Formula & System & Method & Remark & Result \\
\hline
amorphous phase of In-Ga-Zn-O with 2:1:3 cation stoichiometry & In atom (bonded to 5 O; to 6 O without the defect; 2.48 Å from the defect) at an O vacancy holding two H (charge 0; as two H on metals; the missing O was bonded to 3 In and 1 Zn; nearest metals In at 2.0 Å, Zn at 2.3 Å, In at 2.5 Å, In at 2.5 Å and Zn at 2.6 Å) & HSE06 on r2SCAN geometries & such values missed their lab check, which had only other elements; a learned potential made the glass & quadrupole coupling C_Q of ¹¹⁵In 221 MHz \\
non-crystalline In-Ga oxide of metal composition In:Ga = 2:1 & In atom (bonded to 6 O at 2.06 to 2.37 Å) (the higher in coupling of 2 such), melt-quench model no. 4, without defects & r2SCAN with semicore states & such values missed their lab check, which had only other elements; a learned potential made the glass & quadrupole coupling C_Q of ¹¹⁵In 318 MHz \\
amorphous In-Ga oxide (In:Ga = 1:2) & In atom (bonded to 7 O; to 5 O without the defect; 2.57 Å from the defect) at interstitial H (charge +1; as a hydroxyl; nearest metals Ga at 2.4 Å, In at 2.6 Å, In at 2.7 Å, In at 2.9 Å and Ga at 3.1 Å) & LAK on r2SCAN geometries & such values missed their lab check, which had only other elements; a learned potential made the glass & quadrupole coupling C_Q of ¹¹⁵In 163 MHz \\
amorphous phase of In-Ga-Zn-O with 3:1:1 cation stoichiometry & In atom (bonded to 5 O; 3.88 Å from the defect) at an O vacancy with one H 2.9 Å away (charge -1; as H on metal; the missing O was bonded to 2 In, 1 Ga and 1 Zn; the metals nearest to the vacant site are Ga at 1.4 Å, In at 2.0 Å, In at 2.2 Å, Zn at 2.4 Å and Ga at 3.2 Å) & LAK on r2SCAN geometries & such values missed their lab check, which had only other elements; a learned potential made the glass; the structure isn't a minimum in HSE06; it may ionize in a larger cell; metals trap two of the electrons, and in HSE06 such forms are almost never as stable as charge +1 & quadrupole coupling C_Q of ¹¹⁵In 305 MHz \\
amorphous In-Ga-Zn oxide (In:Ga:Zn = 2:3:1) & In atom (bonded to 6 O; 3.67 Å from the defect) at an O vacancy holding two H (charge 0; as two H on metals; the missing O was bonded to 1 In and 2 Ga; nearest metals In at 1.9 Å, Ga at 2.0 Å, Ga at 2.5 Å, Ga at 3.2 Å and Ga at 3.6 Å) & HSE06 on r2SCAN geometries & such values missed their lab check, which had only other elements; a learned potential made the glass; includes a lasting rearrangement of the glass & quadrupole coupling C_Q of ¹¹⁵In 203 MHz \\
non-crystalline In-Ga oxide of metal composition In:Ga = 1:1 & In atom (bonded to 6 O; to 5 O without the defect; 2.67 Å from the defect) at two interstitial H from a split H2 (charge 0; as one H on metal and a hydroxyl; the metals nearest to either H are In at 1.8 Å, Ga at 2.3 Å, In at 2.7 Å, In at 2.7 Å and In at 2.8 Å) & LAK on r2SCAN geometries & such values missed their lab check, which had only other elements; a learned potential made the glass & quadrupole coupling C_Q of ¹¹⁵In -275 MHz \\
amorphous In-Ga-Zn oxide (In:Ga:Zn = 3:2:1) & In atom (bonded to 5 O at 2.07 to 2.30 Å) (the 3rd highest in coupling of 3 such), defect-free, quenched sample 3 & LAK on r2SCAN geometries & such values missed their lab check, which had only other elements; a learned potential made the glass & quadrupole coupling C_Q of ¹¹⁵In -268 MHz \\
non-crystalline In-Zn oxide of metal composition In:Zn = 2:1 & In atom (bonded to 5 O; 3.09 Å from the defect) at an O vacancy holding one H (charge +1; as H on metal; the missing O was bonded to 3 In and 1 Zn; nearest metals In at 1.9 Å, In at 2.3 Å, In at 2.3 Å, Zn at 2.7 Å and In at 3.3 Å) & r2SCAN & such values missed their lab check, which had only other elements; a learned potential made the glass & quadrupole coupling C_Q of ¹¹⁵In 166 MHz; field-gradient asymmetry η 0.35 \\
amorphous In-Zn oxide (In:Zn = 5:1) & In atom (bonded to 6 O; 3.82 Å from the defect) at interstitial H (charge -1; as H on metal; nearest metals In at 1.8 Å, Zn at 1.9 Å, In at 2.8 Å, Zn at 2.9 Å and In at 2.9 Å) & HSE06 on r2SCAN geometries & such values missed their lab check, which had only other elements; a learned potential made the glass; usually not the lowest form at this charge; the sign means little, as η is near 1 & quadrupole coupling C_Q of ¹¹⁵In 166 MHz \\
amorphous-phase In$_2$O$_3$ & In atom (bonded to 5 O at 2.08 to 2.21 Å), melt-quench model no. 6, without defects & r2SCAN with semicore states & such values missed their lab check, which had only other elements; a learned potential made the glass; the sign means little, as η is near 1 & quadrupole coupling C_Q of ¹¹⁵In 130 MHz \\
amorphous In-Zn oxide (In:Zn = 1:2) & In atom (bonded to 7 O; to 6 O without the defect; 3.10 Å from the defect) at an O vacancy holding two H (charge +2; as one H on metal and a hydroxyl; the missing O was bonded to 1 In and 3 Zn; nearest metals Zn at 1.9 Å, Zn at 2.0 Å, In at 2.2 Å, Zn at 2.2 Å and Zn at 2.8 Å) & r2SCAN & such values missed their lab check, which had only other elements; a learned potential made the glass & quadrupole coupling C_Q of ¹¹⁵In -179 MHz; field-gradient asymmetry η 0.84 \\
amorphous In-Ga-Zn oxide (In:Ga:Zn = 4:1:1) & In atom (with a share of the trapped electrons; neighbours O at 2.06, 2.21, 2.25 and 2.29 Å; nearest metal In at 2.87 Å; 1.88 Å from the defect) at an O vacancy (charge 0; the missing O was bonded to 3 In and 1 Zn; nearest metals In at 1.9 Å, In at 2.2 Å, Zn at 2.5 Å, In at 2.6 Å and Ga at 3.2 Å) & HSE06 on r2SCAN geometries & such values missed their lab check, which had only other elements; a learned potential made the glass & quadrupole coupling C_Q of ¹¹⁵In -308 MHz; field-gradient asymmetry η 0.43 \\